DFT results

With r²SCAN, we obtain for a neutral vacancy on the Mg sublattice (7-fold site) in Mg8Pd2Sn3 (Cmmm) (26-atom supercell, referenced to the pure elements) an energy of formation of 1.22 eV.
Calculations on Re substituting for Ti in TiRh3 (Pm-3m) (12.5% Re) with SCAN yield a density of states within about 0.4 eV of the Fermi energy of 0.708 states/eV per atom.
Calculations on a neutral He interstitial in SnSb4Se7 (P21/m) (48-atom cell) with r²SCAN+rVV10 yield a maximum host-atom displacement of 0.098 Å.
With GGA-PBEsol, we obtain for a Bi atom occupying a W lattice site in tetragonal tungsten(VI) oxide (P4/ncc) (1-in-8 replacement) a lattice parameter a of 5.360 Å, a cell length c of 7.790 Å, an average distance from the dopant site to its 6 nearest neighbors of 2.061 Å and a change in average atomic volume of 0.364 %.
With HSE03, we obtain for the (100) surface of Sc5GeTe4 (I4/m) (t_film = 18.2 Å) a computed bandgap of 0.00 eV.
With r²SCAN, we obtain for Al substituting for As in a sheet of Co2AsTe2 (1 in 7) a lattice parameter a of 3.619 Å, a z_max − z_min of the atomic positions of 5.414 Å, an average distance from the dopant site to its 6 nearest neighbors of 2.509 Å and an areal strain based on area per atom of 0.077 %.
Calculations on a neutral vacancy on the Cr sublattice in Cr3GaTiSe8 (R3m) (26-atom supercell, referenced to the pure elements) with r²SCAN yield an energy of formation of 4.15 eV.
With r²SCAN, we obtain for the (10-10) surface of Rh2Co (P-3m1) (4.6 Å film) a work function φ of 4.71 eV.